Simulation summary

Compound; Symmetry; System; Functional; Root-mean-square displacement of Ag along one axis at 298 K by r2SCAN [Å]
trigonal Ti2Ag5B2; P-3m1, no. 164; element: Ag; r2SCAN, harmonic; 0.101
Ag2BeSiO4; P1; element: Ag; r2SCAN, harmonic; 0.115